First-principles data

Ca3RhZn3 in P-1, Al substituting for Zn (3-fold site), 1 in 12 / MACE-MPA-0 (machine-learned potential) / energy of substitution: -0.6 eV
Au1 Bi1 Sr1 in F-43m, neutral V_Sr defect, 24-atom cell, from the pure elements / HSE06 (remark: doubtful: it includes the strain energy of another functional's geometry) / ΔEf: 3.0 eV
Br3 K1 Sn1 in Cmcm, (100)-oriented surface, 8.6 Å film / HLE16 / CBM depth below vacuum: 3.5 eV
FeSi2 in P4/mmm, Sb substituting for Si, 1 in 36 / HSE06 / energy of substitution: 2.8 eV